DFT results

r2SCAN (VASP, relaxed) run on substitutional B on Si site 5 (7 Ti and 1 Si neighbors) in the film of the amorphous Ti₀.₅₀Si₀.₅₀/Si contact (sample 9) finished: energy change on segregation from the bulk = 0.0712 eV, change in electron Schottky barrier height = -0.0164 eV, volume change on adding the dopant = -5.41 Å3
PET-MAD (a learned potential, unrelaxed) run on As_Si on the film side of the a-Ti₀.₅₀(Si,Ge)0.50/Si₀.₅Ge₀.₅ contact (wide sample 5, site 6, neighbors: 5 Ti + 1 Ge + 1 Si) finished: energy change on segregation from the bulk = -0.662 eV
r2SCAN (VASP, relaxed) run on S for Ge in plane 3 (site 8, with 2 Ge and 2 Si as neighbours) at a contact of amorphous Ti0.50(Si,Ge)0.50 on Si0.5Ge0.5, wide sample 7 finished: energy change on segregation from the bulk = -1.06 eV, change in electron Schottky barrier height = -0.254 eV, volume change on adding the dopant = 1.98 Å3
r2SCAN (VASP, relaxed) run on Ga for Si in plane 3 (site 3, with 4 Si as neighbours) at a contact of amorphous Ti0.50Si0.50 on Si, sample 1 finished: energy change on segregation from the bulk = -0.691 eV, change in electron Schottky barrier height = 0.309 eV, volume change on adding the dopant = -1.32 Å3
r2SCAN (VASP, relaxed) run on substitutional P on Si site 11 (4 Ti and 4 Si neighbors) in the film of the amorphous Ti₀.₅₀Si₀.₅₀/Si contact (sample 11) finished: energy change on segregation from the bulk = -0.396 eV, change in electron Schottky barrier height = -0.0018 eV, volume change on adding the dopant = -1.21 Å3
PET-MAD (a learned potential, unrelaxed) run on Sb for Ge in the film (site 7, with 4 Ti and 2 Ge as neighbours) at a contact of amorphous Ti0.33(Si,Ge)0.67 on Si0.5Ge0.5, sample 1 finished: energy change on segregation from the bulk = -1.21 eV
r2SCAN (VASP, relaxed) run on substitutional antimony impurity at the amorphous-Ni₀.₅₀Si₀.₅₀-on-Si contact (sample 4, atomic plane 1, Si site 4, first shell of 2 Ni and 2 Si) finished: energy change on segregation from the bulk = -1.08 eV, change in electron Schottky barrier height = -0.232 eV, volume change on adding the dopant = 8.98 Å3
HSE06+SOC run on Se substituting for Si in the film (site 2, 4 Ti and 2 Si neighbors) of the amorphous Ti₀.₅₀Si₀.₅₀/Si contact (wide sample 3) finished: energy change on segregation from the bulk = -2.10 eV, change in electron Schottky barrier height = -0.0225 eV
r2SCAN (our DFT code, unrelaxed, spin orbit: False) run on a-Ti₀.₅₀(Si,Ge)0.50/Si₀.₅Ge₀.₅ (contact sample 5, dopant: In on Ge, plane 2, site 3, NN: 2 Ge, 2 Si) finished: energy change on segregation from the bulk = -0.654 eV, change in electron Schottky barrier height = 0.495 eV
r2SCAN (VASP, relaxed) run on In_Si at the a-Ti₀.₅₀Si₀.₅₀/Si contact (plane 5, site 1, 4 Si neighbours, sample 2) finished: energy change on segregation from the bulk = -0.493 eV, change in electron Schottky barrier height = 0.718 eV, volume change on adding the dopant = 7.32 Å3
r2SCAN (VASP, relaxed) run on tin incorporated interstitially in an amorphous Ti₀.₅₀Si₀.₅₀ film contacting Si (site 1 of sample 1, with 1 titanium and 8 silicon neighbors) finished: energy change on segregation from the bulk = 0.0291 eV, change in electron Schottky barrier height = -0.00376 eV, volume change on adding the dopant = 16.7 Å3
PET-MAD (a learned potential, unrelaxed) run on selenium interstitial at site 1 (2 Ti, 3 Ge and 2 Si neighbours) in an amorphous Ti₀.₅₀(Si,Ge)0.50 contact layer on Si₀.₅Ge₀.₅ (sample 21) finished: energy change on segregation from the bulk = -0.417 eV
r2SCAN (VASP, relaxed, k points: 6) run on Ga for Ge in plane 5 (site 3, with 3 Ge and 1 Si as neighbours) at a contact of amorphous Ti0.50(Si,Ge)0.50 on Si0.5Ge0.5, sample 9 finished: energy change on segregation from the bulk = -0.278 eV, change in electron Schottky barrier height = 0.914 eV, volume change on adding the dopant = -1.53 Å3
r2SCAN (VASP, relaxed) run on Al for Si in plane 2 (site 3, with 1 Ti and 4 Si as neighbours) at a contact of amorphous Ti0.62Si0.38 on Si, sample 1 finished: energy change on segregation from the bulk = -1.07 eV, change in electron Schottky barrier height = 0.239 eV, volume change on adding the dopant = 3.81 Å3
r2SCAN (our DFT code, on VASP's structure) run on substitutional S on Si site 5 (6 Ti and 2 Si neighbors) in the film of the amorphous Ti₀.₅₀Si₀.₅₀/Si contact (sample 6) finished: energy change on segregation from the bulk = -2.44 eV, change in electron Schottky barrier height = -0.00738 eV
PET-MAD (a learned potential, unrelaxed) run on Sn in a void of the film (site 2, with 1 Mo and 7 Si as neighbours) at a contact of amorphous Mo0.33Si0.67 on Si, sample 3 finished: energy change on segregation from the bulk = 0.731 eV
r2SCAN (VASP, relaxed) run on carbon incorporated interstitially in an amorphous Ti₀.₅₀Si₀.₅₀ film contacting Si (site 1 of sample 7, with 2 titanium and 2 silicon neighbors) finished: energy change on segregation from the bulk = -1.15 eV, change in electron Schottky barrier height = -0.0844 eV, volume change on adding the dopant = -4.26 Å3
PET-MAD (a learned potential, unrelaxed) run on Sn for Ge in plane 4 (site 5, with 1 Ge and 3 Si as neighbours) at a contact of amorphous Ti0.50(Si,Ge)0.50 on Si0.5Ge0.5, wide sample 3 finished: energy change on segregation from the bulk = 0.111 eV
PET-MAD (a learned potential, unrelaxed) run on phosphorus interstitial at site 2 (2 Ti, 3 Ge and 1 Si neighbours) in an amorphous Ti₀.₅₀(Si,Ge)0.50 contact layer on Si₀.₅Ge₀.₅ (sample 17) finished: energy change on segregation from the bulk = 1.39 eV
r2SCAN (VASP, relaxed) run on Sb_Si at the a-Co₀.₅₀Si₀.₅₀/Si contact (plane 2, site 1, 4 Si neighbours, sample 4) finished: energy change on segregation from the bulk = -0.739 eV, change in electron Schottky barrier height = -0.341 eV, volume change on adding the dopant = 7.54 Å3
r2SCAN (VASP, unrelaxed) run on As-on-Si defect in atomic layer 5 (site 1, next to 4 Si atoms) of the Si/amorphous Ti₀.₅₀Si₀.₅₀ junction, wide sample 1 finished: energy change on segregation from the bulk = -0.27 eV, change in electron Schottky barrier height = -0.389 eV
PET-MAD (a learned potential, unrelaxed) run on Sb_Si at the a-Ti₀.₅₀Si₀.₅₀/Si contact (plane 1, site 1, 4 Si neighbours, sample 19) finished: energy change on segregation from the bulk = -0.0753 eV
HSE06 (our DFT code, unrelaxed) run on P_Si at the a-Co₀.₅₀Si₀.₅₀/Si contact (plane 3, site 1, 4 Si neighbours, sample 3) finished: energy change on segregation from the bulk = -0.631 eV, change in electron Schottky barrier height = -0.943 eV
r2SCAN (VASP, relaxed) run on Al for Ge in plane 1 (site 4, with 3 Ti, 2 Ge and 1 Si as neighbours) at a contact of amorphous Ti0.50(Si,Ge)0.50 on Si0.5Ge0.5, sample 9 finished: energy change on segregation from the bulk = -0.451 eV, change in electron Schottky barrier height = 0.171 eV, volume change on adding the dopant = -1.19 Å3